{"formula": "CH₃OH* → CH₃* + OH* on CH₂CHCH₂-precovered Mo(321) (2.7 CH₂CHCH₂/nm²)", "case": "surface cell area 1.11 nm²", "xc": "harmonic transition-state theory on optB88-vdW//rev-vdW-DF2", "remark": "the same calculation in rev-vdW-DF2 missed its lab check on clean surfaces' barriers; a structure isn't fully relaxed; any barrier to entering the layer is left out", "log10 of the reactive sticking coefficient at 300 °C, neglecting site blocking by the layer": -1.8}
{"formula": "aqueous conversion of [Fe(NH3)6]²⁺ (octahedral, quintet) to [Fe(NH3)6]²⁺ (octahedral, singlet)", "xc": "ωB97M-V/SMD//B3LYP-D4 with 12 explicit outer waters and a learned potential's vibrations", "remark": "not checked against measurements; unsure by about 10 kJ/mol", "standard Gibbs energy change at 25 °C [kJ mol⁻¹]": 49.0}
{"formula": "surface reaction C₂H₂(ads) → 2 CH(ads) on Al/Co-terminated CoAl(110) with 4.4 CO per nm² coadsorbed", "case": "surface cell area 0.91 nm²", "xc": "RPBE//rev-vdW-DF2", "remark": "not checked against measurements", "reaction energy at infinite separation of the adsorbed species [eV]": 0.78}
{"formula": "tetragonal (P42/nmc) Hf0.5Zr0.5O2 with Ba on 6.25% of the cation sites and W on 6.25% of the cation sites", "case": "stress-free, one quasi-random Hf14Zr14Ba2W2O64 cell", "xc": "hybrid DFT (HSE06)", "remark": "not checked against measurements; the tetragonal cell is distorted, and is tetragonal only on average", "average high-frequency dielectric constant ε_∞": 4.57}
{"formula": "initially clean Al(100) surface with F at a coverage of 6.3 × 10¹⁴ cm⁻²", "case": "recoil ejection of F from the surface, 1.27 nm² slab at 0 K, outermost F with 1 bond to substrate Al, launched at 8.199 eV along the outward normal, single run", "xc": "r2SCAN molecular dynamics", "local magnetic moment in the atomic spheres of the F at 6.16 fs [Bohr magnetons]": 0.00, "local magnetic moment in the atomic spheres of the F at 13.51 fs [Bohr magnetons]": 0.00, "local magnetic moment in the atomic spheres of the F at 21.03 fs [Bohr magnetons]": 0.00, "local magnetic moment in the atomic spheres of the F at 32.28 fs [Bohr magnetons]": 0.40, "local magnetic moment in the atomic spheres of the F at 45.99 fs [Bohr magnetons]": 0.47, "local magnetic moment in the atomic spheres of the F at 58.79 fs [Bohr magnetons]": 0.50}
{"formula": "monoclinic HfO2", "sg": "P21/c", "case": "C on O's site next to Lu on Hf's site, charge 0, spin 1/2, on the O site with 3 Hf at a mean 2.08 Å, about C1 symmetry, nucleus: O with 1 C at 1.47 Å and 3 Hf at 2.21 to 2.22 Å, 1.47 Å from the atom with the most spin", "xc": "hybrid DFT (HSE06)", "N_p↑ − N_p↓ in the atom's PAW sphere [electrons]": 0.040}
{"formula": "siloxane-terminated α-quartz SiO₂(0001)", "case": "band of the C-H stretch of CH3 bonded to N (one mode per cell) at the reacting site after the step SiMe3(NMe2) → SiMe3* + NMe2*, cell area 1.4 nm²", "xc": "DFT-PBEsol", "remark": "not checked against measurements; the product may have lower forms", "integrated IR absorption intensity per cell, polarised along the surface normal [km/mol]": 0.0}
{"formula": "GaAs", "sg": "F-43m, cubic", "case": "Mg on Ga's site at the Ga core of the Frank partial of vacancy type, partial with b = 1/3⟨111⟩ bounding a (111) stacking fault, ξ ∥ ⟨110⟩, lowest-energy core of those found, 1 defect per 16.0 Å of line length", "xc": "dielectric-dependent r2SCAN hybrid on r2SCAN geometries", "remark": "the same calculation in r2SCAN missed its lab check in Si; includes the potential of a charged line, which depends on the cell", "defect–dislocation binding energy for q = -1, positive for attraction [eV]": 0.70}
{"formula": "an O dangling bond (backed by one Si) with added H near the interface of amorphous SiO2 on monolayer MoS2", "case": "1.1 Å into the amorphous SiO2 from interface 1", "xc": "HSE06+D3(BJ)", "remark": "one site in one model; a lower structure may be missing; this method missed its lab check", "binding energy (positive if bound) relative to interstitial H 5.1 Å into the amorphous SiO2 (Fermi level at mid-gap of monolayer MoS2) [eV]": 2.98, "binding energy (positive if bound) relative to interstitial H 5.1 Å into the amorphous SiO2 (Fermi level at the CBM of monolayer MoS2) [eV]": 2.52}
{"formula": "interstitial H atom near the interface of an Al₂O₃ layer on Si(001)", "case": "7.9 Å deep on the Si side of interface 2, lower Si(001)/Al₂O₃, 2 Si bonds at q = +1, 1 Si bonds at q = -1", "xc": "DFT (r2SCAN)", "remark": "one site in one model; its depth differs with its charge; the same calculation in HSE06 missed its lab check", "defect level (+1/-1) above E_V of silicon [eV]": 0.55}
{"formula": "zinc-blende ZnS", "sg": "F-43m", "case": "vacancy of S, net spin 0 μB at charge +2 and 1 μB at charge +1", "xc": "HISS", "remark": "one charge is never the lowest (negative U); such values missed their lab check", "luminescence band width at 0 K for capture of an electron by the defect with charge +2 [eV]": 0.25, "PL band width W(0 K) for hole capture by the +1 state [eV]": 0.32}
{"formula": "the reaction (CH3)2NNH2* → N(CH3)2* + NH2* on Rh(111) precovered with 1.9 (MeCp) per nm²", "case": "1.57 nm² cell", "xc": "harmonic transition-state theory on rev-vdW-DF2", "remark": "this method missed its lab check on clean surfaces' barriers; may be too fast, as any rise to the separated fragments isn't counted", "log10 of the rate constant of the forward reaction in s⁻¹ at 200 °C": 9.5, "log10 of the rate constant of the forward reaction in s⁻¹ at 300 °C": 10.0, "log10 of the rate constant of the forward reaction in s⁻¹ at 400 °C": 10.4}
{"formula": "interface-adjacent H interstitial in the HfO₂/GaN(0001) heterostructure", "case": "0.1 Å into GaN from interface 2, N face (000-1) of GaN against HfO₂, bonded to 1 N at charge +1 and to 2 Hf at charge -1", "xc": "TASK", "remark": "one site in one model; shallow levels aren't counted", "stable defect charge at E_F − E_V = 0, with E_V that of GaN [e]": 1, "q (E_F at GaN CBM) [e]": -1}
{"formula": "alpha-Al2O3", "sg": "R-3c", "case": "Ge on Al's site next to La on Al's site, charge 0, spin 1/2, about C1 symmetry, nucleus: La with 9 O at 2.14 to 2.88 Å, part of the defect, 3.31 Å from the atom with the most spin", "xc": "hybrid DFT (HSE06)", "remark": "this charge is never the stable one; the isotropic part lacks core polarization", "principal ¹³⁹La hyperfine coupling of smallest magnitude [MHz]": -1.38, "intermediate-magnitude principal value of the HFC tensor A(¹³⁹La) [MHz]": -2.19, "largest-magnitude principal value of the HFC tensor A(¹³⁹La) [MHz]": -2.52}
{"formula": "the product complex of the gas-phase protolysis Ir(MeCp)(chd) + HBr → Ir(chd)Br + MeCpH", "case": "singlet; MeCpH: 1-methylcyclopentadiene, chd: 1,3-cyclohexadiene", "xc": "ωB97X-D3(BJ)", "r(Ir–C) of the scissile bond [Å]": 2.14, "Mayer bond order of the reaction's scissile Ir–C bond": 2.19, "r(H–Br) of the scissile bond [Å]": 2.63, "Mayer bond order of the reaction's scissile H–Br bond": 0.00, "r_Ir–Br (bond formed during the reaction) [Å]": 2.51, "Mayer bond order of the new Ir–Br bond made by the reaction": 0.72}
{"formula": "otherwise H-covered Ge(001)-2×1", "case": "band of the rock of SiH3 bonded to Ge (4 modes per cell) at the reacting site after the step Si2H6(g) → SiH3* + SiH3* (at the two atoms of one dimer (bare Ge and bare Ge)), 2.6 nm² cell", "xc": "DFT-PBEsol", "remark": "not checked against measurements; the product may have lower forms", "integrated IR absorption intensity per cell, polarised along the surface normal [km/mol]": 0.4}
{"formula": "subsurface interstitial F under the Si-terminated C49-TiSi2(021) surface", "case": "axes a < c < b, the most weakly bound atom of an adsorbed layer of 9.8 F atoms/nm² (8 per cell), with the others left on the surface, most stable site 2.37 to 4.73 Å deep", "xc": "RPBE on rescaled rev-vdW-DF2 geometries", "remark": "the same calculation in rev-vdW-DF2 missed its lab check on pure metals; the real surface would probably be partly covered by its own adatoms", "relative energy (on-surface fluorine taken as zero) [eV]": 3.46}
{"formula": "otherwise clean AlSb(110)", "case": "reaction C(CH3)3* → H* + CH2C(CH3)2(g) (β-hydride elimination; the group's β H atom goes to a surface Sb atom that is bonded to its site) at two bonded surface atoms (Al-C(CH3)3 and bare Sb), 1.61 nm² cell", "xc": "r2SCAN+rVV10", "d(H–Sb) at the TS (bond formed) [Å]": 1.78, "TS bond length of the C–H bond that is cleaved [Å]": 1.92, "TS bond length of the shorter of the two Al–C bonds that are cleaved [Å]": 2.08, "TS bond length of the longer of the two Al–C bonds that are cleaved [Å]": 2.85, "lower bound on ν_imag at the transition state [1/cm]": 766}
{"formula": "gaseous LaH(NMe2)2", "case": "name: bis(dimethylamido)hydridolanthanum", "xc": "ωB97X-D3(BJ)", "Hirshfeld charge on La [e]": 0.83, "Hirshfeld charge on the terminal H atom bonded to the central La [e]": -0.31, "q_Hirshfeld per NMe2 ligand [e]": -0.26}
{"formula": "Ti5Si3", "sg": "P63/mcm", "case": "S migration by the interstitial mechanism, in the fastest direction, along [001]", "xc": "r2SCAN+rVV10 + harmonic transition-state theory on rescaled r2SCAN geometries and vibrations", "remark": "not checked against measurements; a lower path may have been missed", "common logarithm of the diffusion constant in m² s⁻¹ at 100 °C": -52.7, "common logarithm of the diffusion constant in m² s⁻¹ at 400 °C": -32.0, "common logarithm of the diffusion constant in m² s⁻¹ at 800 °C": -22.4, "apparent activation energy of the diffusion coefficient at 400 °C [eV]": 3.43, "base-10 logarithm of the Arrhenius prefactor for diffusion in m²/s at 400 °C": -6.3}
{"formula": "(110) silicon with HfO₂ over an interlayer of SiO₂", "case": "O atom (bonded to 1 Si at 1.59 Å and 1 Hf at 1.97 Å with an angle of 129°; 3.0 Å from the defect's centre; 0.3 Å into the amorphous SiO2 from the SiO2/HfO2 interface nearest the channel's upper face) at an O vacancy (charge 0; 0.9 Å into the amorphous HfO2 from the SiO2/HfO2 interface nearest the channel's upper face) in a stack", "xc": "hybrid DFT (HSE06)", "remark": "one small model of the interface", "ground-state IAO charge of O [e]": -0.85}
{"formula": "In-Ga-O in the amorphous phase (In:Ga at. ratio 1:1)", "case": "O atom (bonded to 2 In and 1 Ga at 1.89 to 2.16 Å), defect-free, melt-quenched sample 5", "xc": "HSE06 on r2SCAN geometries", "remark": "such values missed their lab check; a learned potential made the glass", "¹⁷O quadrupole coupling C_Q (eQV_zz/h) [MHz]": 6.00}
{"formula": "free-standing 2H-WS₂ ML with Y at one W site and an H atom adsorbed beside it", "xc": "r2SCAN+rVV10+SOC", "remark": "the same atoms are lower as another defect; such values missed their lab check", "ε(-/2-) − E_v [eV]": 1.72, "E_c − ε(-/2-) [eV]": -0.01, "(-1/-2) charge transition level relative to the vacuum level [eV]": -4.00}
{"formula": "Ga-Zn-O in the amorphous phase (Ga:Zn at. ratio 1:2)", "case": "O atom (bonded to 1 Ga and 2 Zn at 1.81 to 1.92 Å), defect-free, melt-quenched sample 6", "xc": "HSE06 on r2SCAN geometries", "remark": "such values missed their lab check; a learned potential made the glass", "¹⁷O quadrupole coupling C_Q (eQV_zz/h) [MHz]": 5.83}